KBaP (space group P-62m) by derived from r2SCAN and from AFQMC on cohesion (with the RPA's size correction) → cohesive energy by AFQMC per volume 0.0869 eV/Å³
LaZrTa3O11 (space group C2) by r2SCAN meta-GGA → shear modulus 65 GPa, Young's modulus 172 GPa
MnGaB (space group Cmcm), (131)-oriented surface by r2SCAN meta-GGA → work function 4.62 eV
TiCrAs (space group P-62m) by r2SCAN+DMFT at 600 K with a fixed double counting, paramagnetic → paramagnet's gap by DMFT 0.0 eV, lasting local moment by DMFT 1.08 μB
anti-ThCr2Si2-type Gd2BiO2 by r2SCAN meta-GGA → magnetic moment 0.00 μB/atom
AcBiSe (space group I4/mmm), (110)-oriented surface by r2SCAN+rVV10 → surface energy 0.70 J/m2
chalcopyrite LiAlTe2 by AFQMC on the volume (with the RPA's size correction) → bulk modulus by AFQMC 31.6 GPa, volume by AFQMC 29.58 Å³ per atom, correction by AFQMC to the volume -1.9 %
La2Ni3P4 (space group P-4m2) by r2SCAN meta-GGA → shear modulus 77 GPa, Young's modulus 192 GPa
Ti4NiBi2 (space group I4/mcm) by r2SCAN meta-GGA → magnetic moment 0.00 μB/atom
Fe4CoAl (space group P4/mmm), (103) surface by r2SCAN meta-GGA → work function 4.71 eV
Au2SiSe3 (space group P21/c) by r2SCAN meta-GGA → density 7.00 g/cm³, energy above competing phases 105 meV/atom, cohesive energy 3.38 eV/atom
TiMoRe2 (space group Fm-3m) by r2SCAN meta-GGA → volume 15.1 Å³/atom
tau-MnAl (space group P4/mmm), double counting: fixed, bands: r2scan, kelvin: 600 by r2SCAN+DMFT at 600 K with a fixed double counting, paramagnetic → paramagnet's gap by DMFT 0.0 eV, paramagnet's largest lasting local moment along one axis by DMFT 2.36 μB, largest instantaneous local moment along one axis by DMFT 2.82 μB
BaNi2(AsO4)2 (space group R-3), (01-15)-oriented surface by r2SCAN+U → surface energy 0.81 J/m2
NiPdGe2 (space group P21/m) by r2SCAN meta-GGA → theoretical band gap 0.00 eV
orthorhombic perovskite CaHfO3 by HSE06 hybrid DFT → magnetic moment 0.00 μB/atom